DFT results

compound & space group & theory & computed min. direct gap [eV] \\
\hline
CNI & No. 160 & HSE06 hybrid DFT & 5.70 \\
KCuF₆ & No. 148 & r2SCAN meta-GGA & 1.27 \\
AlSb₂S₄Br & No. 12 & HSE06 hybrid DFT & 2.07 \\
BaSi₂S₅ & No. 157 & r2SCAN meta-GGA & 2.89 \\
TlBiInF₇ & No. 8 & HSE06 hybrid DFT & 4.97 \\
Sr₂MgGe₂O₇ & No. 15 & r2SCAN meta-GGA & 3.73 \\
NaAgAl₂S₄ & No. 7 & DFT (PBE) & 2.65 \\
Li₂MnO₂ & No. 71 & HSE06 hybrid DFT & 2.43 \\